Computed values

monoclinic LiMnOsTcO6 (#5) by r2SCAN+U, by a search for non-collinear orders => total magnetic moment allowing for noncollinear order 5.00 μB per formula unit
Li7O2 (Pmmn) by r2SCAN => theoretical E_gap 0.00 eV
trigonal Mg3IrO6 (#163) by r2SCAN => shear modulus μ 58 GPa, modulus of elasticity 154 GPa
rhombohedral NaCrSe2 (#166) by r2SCAN => mass density 4.65 g/cm^3, formation energy with respect to competing phases -97 meV per atom